Computed values

## hydroxylated alpha-Al2O3 (0001) surface with 15.3 bridging OH groups per square nanometre, reaction O-AlEt2* + H2O → O-AlEt(OH)* + C2H6 (co-reactant's ligand exchange; following O-H* + AlEt3 → O-AlEt2* + C2H6; the grafted Al is bonded to one O and one OH of the surface), 1.37 nm² surface cell
transition-state theory on r2SCAN+rVV10 results
remark: this method missed its lab check on barriers
log10 of the rate of crossing the barrier in s⁻¹ (from the gas at 1 Torr, per free site, 100 °C): 3.2
log10 of the rate of crossing the barrier in s⁻¹ (from the gas at 1 Torr, per free site, 200 °C): 3.0
log10 of the rate of crossing the barrier in s⁻¹ (from the gas at 1 Torr, per free site, 300 °C): 2.8
log10 of the rate of crossing the barrier in s⁻¹ (from the gas at 1 Torr, per free site, 400 °C): 2.7
log10 of the rate constant of crossing the barrier in s⁻¹ (from the adsorbed state, 100 °C): 5.0
log10 of the rate constant of crossing the barrier in s⁻¹ (from the adsorbed state, 200 °C): 6.5

## otherwise H-covered Si(001)-2×1, reaction SiH3CH3(g) → SiH2CH3* + H* (dissociative adsorption; SiH2CH3 goes to the Ge atom and H to the Si atom) at the two atoms of one dimer (bare Si and bare Ge), 2.36 nm² cell
transition-state theory on r2SCAN+rVV10 results
remark: this method missed its lab check on barriers
log10 of the rate of crossing the barrier in s⁻¹ (from the gas at 1 Torr, per free site, 400 °C): 2.8
log10 of the rate of crossing the barrier in s⁻¹ (from the gas at 1 Torr, per free site, 600 °C): 2.6
log10 of the rate of crossing the barrier in s⁻¹ (from the gas at 1 Torr, per free site, 800 °C): 2.5
log10 of the rate of crossing the barrier in s⁻¹ (from the gas at 1 Torr, per free site, 1000 °C): 2.5
log10 of the rate constant of crossing the barrier in s⁻¹ (from the adsorbed state, 400 °C): 9.7
log10 of the rate constant of crossing the barrier in s⁻¹ (from the adsorbed state, 600 °C): 10.2

## (010) surface of fluorinated β-Ga2O3, 11.6 F atoms/nm², ligand transfer F* + SiCl4 → Cl* + SiFCl3, which hands Cl to a top Ga atom (originally bonded to 3 F and 2 O), 1.37 nm² surface cell
transition-state theory on r2SCAN+rVV10 results
remark: this method missed its lab check on barriers; the surface is metastable, as it has a lower form
log10 of the rate of crossing the barrier in s⁻¹ (from the gas at 1 Torr, per free site, 150 °C): 4.0
log10 of the rate of crossing the barrier in s⁻¹ (from the gas at 1 Torr, per free site, 250 °C): 3.4
log10 of the rate of crossing the barrier in s⁻¹ (from the gas at 1 Torr, per free site, 350 °C): 2.9
log10 of the rate constant of crossing the barrier in s⁻¹ (from the adsorbed state, 150 °C): 8.0
log10 of the rate constant of crossing the barrier in s⁻¹ (from the adsorbed state, 250 °C): 9.0
log10 of the rate constant of crossing the barrier in s⁻¹ (from the adsorbed state, 350 °C): 9.6

## Si(100)-(2×1), with one H on each dimer atom, etch step (*Si)SiF3 + HF(g) → *SiH + SiF4(g) (HF breaking the last Si-Si back bond; once the site has reacted with 2 HF), 1.18 nm² cell
transition-state theory on HSE06-D3(BJ)//r2SCAN+rVV10 results
remark: r2SCAN+rVV10 missed its lab check on barriers
log10 of the rate of crossing the barrier in s⁻¹ (from the gas at 1 Torr, per free site, 25 °C): -20.3
log10 of the rate of crossing the barrier in s⁻¹ (from the gas at 1 Torr, per free site, 250 °C): -10.5
log10 of the rate of crossing the barrier in s⁻¹ (from the gas at 1 Torr, per free site, 600 °C): -5.2
log10 of the rate constant of crossing the barrier in s⁻¹ (from the adsorbed state, 25 °C): -13.8
log10 of the rate constant of crossing the barrier in s⁻¹ (from the adsorbed state, 250 °C): -3.0

## clean Si(001)-2×1 having a lone antimony atom in the subsurface position just under the site, reaction SiH2Cl2(g) → SiHCl2* + H* (dissociative adsorption) at the two atoms of one dimer (bare Si and bare Si), 2.36 nm² surface cell
transition-state theory on rev-vdW-DF2//r2SCAN+rVV10 results
remark: r2SCAN+rVV10 missed its lab check on barriers
log10 of the rate of crossing the barrier in s⁻¹ (from the gas at 1 Torr, per free site, 400 °C): 0.7
log10 of the rate of crossing the barrier in s⁻¹ (from the gas at 1 Torr, per free site, 600 °C): 0.9
log10 of the rate of crossing the barrier in s⁻¹ (from the gas at 1 Torr, per free site, 800 °C): 1.0
log10 of the rate of crossing the barrier in s⁻¹ (from the gas at 1 Torr, per free site, 1000 °C): 1.1
log10 of the rate constant of crossing the barrier in s⁻¹ (from the adsorbed state, 400 °C): 10.0
log10 of the rate constant of crossing the barrier in s⁻¹ (from the adsorbed state, 600 °C): 10.5

## a-Si3N4 with 4.3 NH2/nm² and 4.3 NH/nm², etch step (*N)Si(OH)3 + H2O(g) → *NH + Si(OH)4(g) (H2O breaking the last Si-N back bond; once the site has reacted with 2 H2O), reacting Si initially has nearest neighbors O at 1.62, 1.64 and 1.64 Å and N at 1.75 Å and loses its bond to the one at 1.75 Å, 1.16 nm² cell
transition-state theory on HSE06-D3(BJ)//r2SCAN+rVV10 with a ωB97M-V cluster correction results
remark: r2SCAN+rVV10 missed its lab check on barriers; its edge-sharing tetrahedra may be unusually reactive; one patch of a glass that a learned potential made; one site of one small amorphous model; the surface is metastable, as it has a lower form
log10 of the rate of crossing the barrier in s⁻¹ (from the gas at 1 Torr, per free site, 25 °C): -19.0
log10 of the rate of crossing the barrier in s⁻¹ (from the gas at 1 Torr, per free site, 250 °C): -10.0
log10 of the rate of crossing the barrier in s⁻¹ (from the gas at 1 Torr, per free site, 600 °C): -5.1
log10 of the rate constant of crossing the barrier in s⁻¹ (from the adsorbed state, 25 °C): -15.8
log10 of the rate constant of crossing the barrier in s⁻¹ (from the adsorbed state, 250 °C): -3.9
log10 of the rate constant of crossing the barrier in s⁻¹ (from the adsorbed state, 600 °C): 2.4

## low-cristobalite SiO2(101) carrying 4.9 single silanol (≡Si–OH) sites per nm², etch step (*O)SiF3 + HBr(g) → *OH + SiBrF3(g) (HBr breaking the last Si-O back bond; once the site has reacted with 2 HF), 1.63 nm² surface cell
transition-state theory on RPBE//r2SCAN+rVV10 results
remark: r2SCAN+rVV10 missed its lab check on barriers; a higher saddle may lie on the way; the saddle covers only a later part of the step
log10 of the rate of crossing the barrier in s⁻¹ (from the gas at 1 Torr, per free site, 25 °C): -23.8
log10 of the rate of crossing the barrier in s⁻¹ (from the gas at 1 Torr, per free site, 250 °C): -12.8
log10 of the rate of crossing the barrier in s⁻¹ (from the gas at 1 Torr, per free site, 600 °C): -6.9

## otherwise H-covered Si(001)-2×1, with one Ga atom just under the site, reaction Ge2H6(g) → GeH3* + GeH3* (dissociative adsorption) at the two atoms of one dimer (bare Si and bare Si), 2.36 nm² cell
transition-state theory on rev-vdW-DF2//r2SCAN+rVV10 results
remark: r2SCAN+rVV10 missed its lab check on barriers
log10 of the rate of crossing the barrier in s⁻¹ (from the gas at 1 Torr, per free site, 400 °C): 1.7
log10 of the rate of crossing the barrier in s⁻¹ (from the gas at 1 Torr, per free site, 600 °C): 1.8
log10 of the rate of crossing the barrier in s⁻¹ (from the gas at 1 Torr, per free site, 800 °C): 1.9
log10 of the rate of crossing the barrier in s⁻¹ (from the gas at 1 Torr, per free site, 1000 °C): 2.1
log10 of the rate constant of crossing the barrier in s⁻¹ (from the adsorbed state, 400 °C): 9.9
log10 of the rate constant of crossing the barrier in s⁻¹ (from the adsorbed state, 600 °C): 10.6

## TiN(111), with a full layer of NH in the places of the next N, reaction N-H* + TiCl4 → N-TiCl3* + HCl (first ligand exchange), 0.93 nm² surface cell
transition-state theory on r2SCAN+rVV10 results
remark: this method missed its lab check on barriers; a higher saddle may lie on the way; a lower path may exist
log10 of the rate of crossing the barrier in s⁻¹ (from the gas at 1 Torr, per free site, 300 °C): 3.9
log10 of the rate of crossing the barrier in s⁻¹ (from the gas at 1 Torr, per free site, 400 °C): 3.5
log10 of the rate constant of crossing the barrier in s⁻¹ (from the adsorbed state, 100 °C): 1.2
log10 of the rate constant of crossing the barrier in s⁻¹ (from the adsorbed state, 200 °C): 3.3
log10 of the rate constant of crossing the barrier in s⁻¹ (from the adsorbed state, 300 °C): 4.6
log10 of the rate constant of crossing the barrier in s⁻¹ (from the adsorbed state, 400 °C): 5.6

## Ge(100)-(2×1), with one H on each dimer atom, etch step (*Ge)2(*GeH)GeH + HBr(g) → (*Ge)2(*GeH)GeBr + H2(g) (HBr replacing H), 1.28 nm² cell
transition-state theory on HSE06-D3(BJ)//r2SCAN+rVV10 results
remark: r2SCAN+rVV10 missed its lab check on barriers; a lower path may exist
log10 of the rate of crossing the barrier in s⁻¹ (from the gas at 1 Torr, per free site, 25 °C): -11.4
log10 of the rate of crossing the barrier in s⁻¹ (from the gas at 1 Torr, per free site, 250 °C): -5.0
log10 of the rate of crossing the barrier in s⁻¹ (from the gas at 1 Torr, per free site, 600 °C): -1.5
log10 of the rate constant of crossing the barrier in s⁻¹ (from the adsorbed state, 25 °C): -6.4
log10 of the rate constant of crossing the barrier in s⁻¹ (from the adsorbed state, 250 °C): 1.8
log10 of the rate constant of crossing the barrier in s⁻¹ (from the adsorbed state, 600 °C): 6.2

## bare anatase TiO2(101), etch step CH3Cl(g) → CH3 (on 1 O) + Cl (on 1 Ti) (CH3Cl breaking its C-Cl bond), 1.16 nm² surface cell
transition-state theory on ωB97M-V//r2SCAN+rVV10 results
remark: not checked against measurements
log10 of the rate of crossing the barrier in s⁻¹ (from the gas at 1 Torr, per free site, 25 °C): -18.6
log10 of the rate of crossing the barrier in s⁻¹ (from the gas at 1 Torr, per free site, 250 °C): -9.9
log10 of the rate of crossing the barrier in s⁻¹ (from the gas at 1 Torr, per free site, 600 °C): -5.1
log10 of the rate constant of crossing the barrier in s⁻¹ (from the adsorbed state, 25 °C): -17.5
log10 of the rate constant of crossing the barrier in s⁻¹ (from the adsorbed state, 250 °C): -4.9
log10 of the rate constant of crossing the barrier in s⁻¹ (from the adsorbed state, 600 °C): 1.8

## otherwise H-covered Si(001)-2×1, reaction Ge2H6(g) → GeH3* + GeH3* (dissociative adsorption; GeH3 goes to the Si atom and GeH3 to the As atom) at the two atoms of one dimer (bare Si and bare As), 2.36 nm² cell
transition-state theory on HSE06-D3(BJ)//r2SCAN+rVV10 results
remark: r2SCAN+rVV10 missed its lab check on barriers
log10 of the rate of crossing the barrier in s⁻¹ (from the gas at 1 Torr, per free site, 400 °C): 1.3
log10 of the rate of crossing the barrier in s⁻¹ (from the gas at 1 Torr, per free site, 600 °C): 1.5
log10 of the rate of crossing the barrier in s⁻¹ (from the gas at 1 Torr, per free site, 800 °C): 1.7
log10 of the rate of crossing the barrier in s⁻¹ (from the gas at 1 Torr, per free site, 1000 °C): 1.9
log10 of the rate constant of crossing the barrier in s⁻¹ (from the adsorbed state, 400 °C): 7.7
log10 of the rate constant of crossing the barrier in s⁻¹ (from the adsorbed state, 600 °C): 8.8